Formula  Method  Remark  Result
P42/mnm MnO2(100) on Fm-3m PbS(100)  r2SCAN+rVV10  -  W_sep 0.912 J/m2; shortest distance across the interface 2.37 Å; potential step due to the interface dipole 2.45 eV
Ca2Sn(100) on SrZrN2(10-14)  r2SCAN+rVV10  -  W_sep 0.880 J/m2; shortest distance across the interface 2.34 Å; potential step due to the interface dipole 0.668 eV
R-3m NaYS2(0001) on P-3m1 Mg3Sb2(0001)  r2SCAN+rVV10  -  W_sep 0.843 J/m2; shortest distance across the interface 2.54 Å; potential step due to the interface dipole -2.84 eV
Tl(0001) on Ta-ended Ta2N(10−11) (ε-Fe2N structure)  r2SCAN+rVV10  -  W_sep 2.39 J/m2; adhesion work (no more than twice the surface energy of the metal) 0.938 J/m2; contact angle 0 °; interfacial separation 1.70 Å
Mo5Si3(101) on FePt(101)  r2SCAN+rVV10  -  W_sep 4.03 J/m2; shortest distance across the interface 2.41 Å; V_CPD -0.158 eV
Ru(0001)/KCl(110) (rock salt structure) interface  r2SCAN+rVV10  this method failed a lab check: a work of adhesion's change between two substrates  W_sep 0.540 J/m2; adhesion work (no more than twice the surface energy of the metal) 0.535 J/m2; contact angle 147 °
MgO(100) on MgF2(100)  r2SCAN+rVV10  -  W_sep 1.04 J/m2; shortest distance across the interface 1.96 Å; potential step due to the interface dipole -0.682 eV
Pt(100) on PdS(001)  r2SCAN+rVV10  this method failed a lab check: work of separation  W_sep 2.57 J/m2
P63/mmc Mg(0001) on P4/nmm TmOI(001)  r2SCAN+rVV10  this method failed a lab check: work of separation  W_sep 0.195 J/m2
CaTe(100) on CaMg2N2(0001)  r2SCAN+rVV10  -  W_sep 0.570 J/m2; shortest distance across the interface 2.37 Å; potential step due to the interface dipole 0.948 eV
YCuO2(11-20) on SrH2(001), coincidence cell 2  r2SCAN+rVV10  -  W_sep 1.48 J/m2; shortest distance across the interface 2.22 Å; potential step due to the interface dipole -0.0818 eV
CsF(100) on ZnTe(110), coincidence cell 2  r2SCAN+rVV10  -  W_sep 0.134 J/m2; shortest distance across the interface 3.87 Å; potential step due to the interface dipole -0.0489 eV
Pt(100) on VB(010)  r2SCAN+rVV10  -  W_sep 5.74 J/m2; shortest distance across the interface 2.30 Å; V_CPD 1.79 eV
CuAl(11-2) on ScPdSb(110)  r2SCAN+rVV10  this method failed a lab check: work of separation  W_sep 2.21 J/m2
Pt(111) on InP(110), coincidence cell 4  r2SCAN+rVV10  this method failed a lab check: work of separation  W_sep 2.71 J/m2
ScAl3C3(0001) on InGaO3(10-10), coincidence cell 2  r2SCAN+rVV10  -  W_sep 2.56 J/m2; shortest distance across the interface 2.04 Å; potential step due to the interface dipole -1.67 eV